Simulation summary

Compound; Space group; Method; Result
monoclinic La6ZnGa3; P21/m; DFT-r2SCAN; (ρλ)_max (worst transport axis) 44.5 ×10⁻¹⁶ Ω m²
rhombohedral CuAu4Zn2Al; R-3m; DFT-r2SCAN; "d_NN(Au–Zn) 2.67 Å; d_NN(Au–Al) 2.68 Å; d_NN(Cu–Au) 2.73 Å"
tetragonal SrScZrPt2; I-4m2; DFT-r2SCAN; "G 27.7 GPa; Young's modulus (Y) 75.9 GPa; Poisson ratio (ν) 0.37; theoretical density 8.66 g/cm^3; bulk modulus 95.0 GPa; elastic anisotropy index Aᵁ 0.33"
La3MgC4; C2/m; DFT-r2SCAN; "Bader volume averaged over La sites 23.0 Å^3; Bader volume averaged over Mg sites 11.5 Å^3; Bader volume averaged over C sites 15.7 Å^3"